We ran PET-OMAD-S (machine-learned potential) on Mg4RhAg [P4/mmm, no. 123] (pressurized to 4.5 GPa) and found that its lowest optical-branch frequency at the BZ center (negative for an imaginary mode) is 77.12 1/cm.
When MgCd3S3Te [Pmn21, no. 31] (constrained to the MgHg3S3Te lattice) is calculated with DD-PBE0, the calculated direct gap Eg,dir is 2.530 eV.
We ran PET-OMat-S (machine-learned potential) on RhNiCu2 [Pmm2] and found that its mean atomic volume is 12.2 Å^3/atom.
We ran DFT-PBEsol on TaTiRu3Co3 [P4mm, no. 99] and found that its lowest optical-branch frequency at the BZ center (negative for an imaginary mode) is 119.5 1/cm, its phonon-limited basal-plane resistivity at 300 K is 29.74 μΩ-cm, its ρph(300 K) along c is 47.64 μΩ-cm, its electron-phonon interaction constant lambda is 0.581 and its electron MFP at 300 K is 3.152 nm.